DFT results

formula, space group, system, method, remark, result, measured
Zn3Hg2S4Se, "I-4m2, No. 119", "neutral Se-on-Hg antisite defect, 30-atom cell", B1WC, -, theoretical largest energy gap near the Fermi level 1.616 eV; theoretical energy gap between occupied and unoccupied states 1.616 eV, -
Na2MnP2O7, P-1, -, GW (G₀W₀@r²SCAN), -, theoretical largest energy gap near the Fermi level 5.929 eV; theoretical energy gap between occupied and unoccupied states 5.929 eV, -
Ga7P2As5, "I-4m2, No. 119", "Te-for-As substitution (site 3 of 3), 1 in 10", hybrid DFT (HSE06), -, theoretical largest energy gap near the Fermi level 1.399 eV; theoretical energy gap between occupied and unoccupied states 0.000 eV, -
scheelite VGdO4, -, -, hybrid DFT (HSE06), -, theoretical largest energy gap near the Fermi level 4.396 eV; theoretical energy gap between occupied and unoccupied states 4.396 eV; highest spin moment of any atom 6.845 Bohr magnetons, -
In4P3Sb, "Pmm2, No. 25", "neutral missing Sb atom, 32-atom cell", hybrid DFT (HSE06), -, theoretical largest energy gap near the Fermi level 0.252 eV; theoretical energy gap between occupied and unoccupied states 0.205 eV; total spin moment m_s of the cell 1 Bohr magnetons, -
NbAlO4, "P21212, No. 18", "neutral missing O atom (next to 1 Al and 2 Nb), 24-atom cell", GW (G₀W₀@r²SCAN), -, theoretical largest energy gap near the Fermi level 2.194 eV; theoretical energy gap between occupied and unoccupied states 1.226 eV, -
Mn2TiO6, "P-31m, No. 162", -, DFT (LDA), not the ground state, theoretical largest energy gap near the Fermi level 0.824 eV; theoretical energy gap between occupied and unoccupied states 0.824 eV, -
ZrI2Cl, Amm2, -, r²SCAN+D3(BJ), -, theoretical largest energy gap near the Fermi level 0.740 eV; theoretical energy gap between occupied and unoccupied states 0.345 eV, -
ZrSiC2, P3m1, -, WC, -, theoretical largest energy gap near the Fermi level 0.851 eV; theoretical energy gap between occupied and unoccupied states 0.851 eV, -
β-TaNO, P21/c, -, HSE03, -, theoretical largest energy gap near the Fermi level 2.864 eV; theoretical energy gap between occupied and unoccupied states 2.864 eV, band gap 2.5 eV
SrRaBr4, "R-3m, No. 166", "Na-for-Sr substitution, 1 in 4", hybrid DFT (HSE06), "doubtful: the moment doesn't fit the electron count, so bands are partly filled on this k-mesh", theoretical largest energy gap near the Fermi level 4.992 eV; theoretical energy gap between occupied and unoccupied states 0.000 eV; total spin moment m_s of the cell 0.758 Bohr magnetons; highest spin moment of any atom 0.065 Bohr magnetons, -
LiNaH2S2, "C2, No. 5", "neutral Li-on-Na antisite defect, 24-atom cell", HISS, -, theoretical largest energy gap near the Fermi level 5.050 eV; theoretical energy gap between occupied and unoccupied states 5.050 eV, -